{"compound": "Cu8In7SbSe8S8", "space_group": "C2", "method": "r²SCAN, harmonic", "minimum optical phonon frequency at q = 0 (r2SCAN, imaginary given as negative) [cm^-1]": -29, "highest zone-centre mode frequency from r²SCAN, neglecting LO–TO splitting [cm^-1]": 305, "minimum r2SCAN phonon frequency at cell-doubling zone-boundary points (negative if imaginary) [cm^-1]": -31, "frequency of the leading phonon instability in r²SCAN (negative, 0 if no mode is unstable) [cm^-1]": -31, "max. phonon freq. (r2SCAN) [cm^-1]": 311}
{"compound": "tetragonal ordered Hg₀.₇₅Zn₀.₂₅Se", "space_group": "I-42m", "method": "r²SCANh", "computed direct band gap [eV]": 0.35, "volumetric mass density [g cm⁻³]": 7.43, "energy relative to competing phases [meV per atom]": 7}
{"compound": "triclinic CoZr₇O₁₆", "space_group": "P1", "method": "DFT-r2SCAN", "volumetric mass density [g cm⁻³]": 5.73, "atomisation energy per atom [eV/atom]": 7.09}
{"compound": "CaBi2Te4", "space_group": "R-3m", "method": "DFT-HSE06", "computed bandgap energy [eV]": 1.1}
{"compound": "monoclinic AgIn₂SbTe₂", "space_group": "Cm", "method": "DFT-r2SCAN", "bulk modulus K [GPa]": 41}
{"compound": "hexagonal SrIn₂As₂", "space_group": "P6₃/mmc", "method": "DFT-HSE06", "computed direct band gap [eV]": 0.19, "computed electronic band gap Eg with SOC included [eV]": 0.16}
{"compound": "monoclinic CdZn₂Te₃", "space_group": "Cc", "method": "DD-RSH-CAM with spin-orbit coupling", "computed DD-RSH-CAM direct–fundamental gap difference Eg,dir − Eg [eV]": 0.00}
{"compound": "triclinic Y₂Te₅O₁₃", "space_group": "P-1", "method": "DFT-HSE06", "heat of formation [eV/atom]": -1.7}
{"compound": "cubic ordered CdTe₀.₂₅Se₀.₇₅", "space_group": "P-43m", "method": "r²SCAN+rVV10", "volumetric mass density [g cm⁻³]": 5.66, "energy relative to competing phases [meV per atom]": 11, "atomisation energy per atom [eV/atom]": 2.65}
{"compound": "monoclinic GeCl₂F₂", "space_group": "C2/c", "method": "r²SCAN+rVV10", "volumetric mass density [g cm⁻³]": 2.74, "energy relative to competing phases [meV per atom]": 22, "atomisation energy per atom [eV/atom]": 3.54}
{"compound": "orthorhombic Co₃OsO₈", "space_group": "Immm", "method": "DFT-r2SCAN", "bulk modulus K [GPa]": 273}
{"compound": "orthorhombic Sc₅Ge₂Sb₂", "space_group": "Cmce", "method": "DFT-r2SCAN", "remark": "the magnetic order is undecided", "net magnetization [Bohr magnetons per atom]": 0.1}
{"compound": "rhombohedral Ba₄CeO₆", "space_group": "R-3c", "method": "DFT-HSE06", "computed direct band gap [eV]": 4.18, "computed electronic band gap Eg with SOC included [eV]": 4.10}
{"compound": "cubic ordered Hf₀.₅Zr₀.₅W₂", "space_group": "F-43m", "method": "RPBE", "remark": "+2.67 eV on another face", "DFT-RPBE ΔΔE_ads(C − O) [eV]": 3.25}
{"compound": "hexagonal Nb₃Te₄(21-30) surface", "space_group": "P6₃/m", "method": "r²SCAN+rVV10", "surface formation energy [J m-2]": 0.8}
{"compound": "Hf2TiO6", "space_group": "Pbcn", "method": "DD-RSH-CAM with spin-orbit coupling", "computed bandgap energy [eV]": 6.3}
{"compound": "tetragonal NdScSn", "space_group": "I4/mmm", "method": "DFT-r2SCAN", "cell volume per atom [A^3/atom]": 28}
{"compound": "Sr2SnO4", "space_group": "Cmce", "system": "neutral O vacancy, O-rich", "method": "DFT-r2SCAN", "formation energy [eV]": 4.8}
{"compound": "monoclinic Ta₅NbC₆", "space_group": "C2/m", "system": "dilute-limit Sb incorporation", "method": "DFT-r2SCAN", "dilute heat of solution of Sb [eV]": 4.87, "heat of solution of antimony at its solubility limit [eV]": 4.87, "ΔV per Sb atom [Å3]": 4.7}
{"compound": "cubic HfGa", "space_group": "Fm-3m", "method": "DFT-r2SCAN", "volumetric mass density [g cm⁻³]": 10.32, "atomisation energy per atom [eV/atom]": 4.79, "N(EF) [per eV per atom]": 0.626}
{"compound": "Zr2Ni3P3", "space_group": "Pnma", "system": "(001) surface, slab: large", "method": "RPBE", "Ead of O using RPBE [eV]": -1.25}
{"compound": "rock-salt TiC", "space_group": "Fm-3m", "method": "DFT-r2SCAN", "volumetric mass density [g cm⁻³]": 4.91, "atomisation energy per atom [eV/atom]": 7.13, "N(EF) [per eV per atom]": 0.124, "experiment": "density = 4.93 g/cm³ (face-centred cubic, 298 K), cohesive energy = 7.3 eV per atom (rock salt)"}
{"compound": "anti-ThCr2Si2-type Gd₂BiO₂(001) surface", "method": "r²SCAN+rVV10", "surface formation energy [J m-2]": 1.2}
{"compound": "monoclinic ordered HgGeAs₁.₅P₀.₅", "space_group": "C2", "method": "r²SCAN+rVV10", "heat of formation [eV/atom]": 0.0}
{"compound": "orthorhombic CsInTe", "space_group": "Pnma", "method": "r²SCAN+rVV10", "cell volume per atom [A^3/atom]": 42}
{"compound": "orthorhombic Sc₅Ga₂Sb", "space_group": "Cmcm", "method": "r²SCAN+rVV10", "modulus of elasticity in shear [GPa]": 60, "Young's modulus of elasticity [GPa]": 145}
{"compound": "Bi3SeBr7", "space_group": "P3m1", "method": "DFT-HSE06", "computed bandgap energy [eV]": 2.9}
{"compound": "cubic Zn₃BeSe₄", "space_group": "P-43m", "system": "point defect Co_Zn", "method": "the study of a defect (r²SCAN, against HSE06's band edges)", "mid-gap defect formation energy in the most favourable chemical-potential limit [eV]": 0.04}
{"compound": "Ca2Ta2O7", "space_group": "Fd-3m", "method": "an optimally tuned hybrid (PBE-based, with a spin-orbit correction)", "computed difference between the minimum direct gap and the fundamental gap with the optimally tuned hybrid functional [eV]": 0.00}
{"compound": "rock-salt ScAs", "method": "r²SCAN+rVV10", "modulus of elasticity in shear [GPa]": 63, "Young's modulus of elasticity [GPa]": 154}
{"compound": "cubic CuCo₄GaO₈", "space_group": "F-43m", "method": "DFT-r2SCAN", "bulk modulus K [GPa]": 233}
{"compound": "tetragonal SrNi₂Sb₂", "space_group": "I4/mmm", "system": "spin-restricted", "method": "r²SCAN+rVV10", "volumetric mass density [g cm⁻³]": 7.11, "atomisation energy per atom [eV/atom]": 4.04, "N(EF) [per eV per atom]": 0.457}